Computed values

## H-terminated Si(111) (one H per surface Si atom), etch step (*Si)GeCl3 + H2O(g) → *SiH + GeCl3(OH)(g) (H2O breaking the last Ge-Si back bond), simulation cell of 1.15 nm²
transition-state theory on HSE06-D3(BJ)//r²SCAN+rVV10 with a ωB97M-V cluster correction results
remark: r2SCAN+rVV10 missed its lab check on barriers
decadic logarithm of the barrier-crossing frequency per vacant site in s⁻¹ from the gas at 1 Torr and 25 °C: -37.6
decadic logarithm of the barrier-crossing frequency per vacant site in s⁻¹ from the gas at 1 Torr and 250 °C: -20.3
decadic logarithm of the barrier-crossing frequency per vacant site in s⁻¹ from the gas at 1 Torr and 600 °C: -10.9
log base 10 of the per-second reaction rate constant of the adsorbed species at 25 °C: -32.0
log base 10 of the per-second reaction rate constant of the adsorbed species at 250 °C: -13.5

## SiO2(101) surface (α-cristobalite) bearing 4.9 OH/nm² as single silanols, reaction O-SiMe3* + AlCl3 → O-AlCl2* + SiMe3Cl (inhibitor's displacement; following O-H* + SiMe3(NMe2) → O-SiMe3* + HNMe2; the grafted Si is bonded to one O of the surface), A = 1.63 nm² per surface cell
transition-state theory on ωB97M-V//r²SCAN+rVV10 results
remark: not checked against measurements; a higher saddle may lie on the way; other bonds change too
log10 of the number of barrier crossings per second per free site from the gas at 1 Torr, 400 °C: 1.9
log10[k(100 °C)/s⁻¹], starting from the adsorbed state: -5.9
log10[k(200 °C)/s⁻¹], starting from the adsorbed state: -2.1
log10[k(300 °C)/s⁻¹], starting from the adsorbed state: 0.4
log10[k(400 °C)/s⁻¹], starting from the adsorbed state: 2.1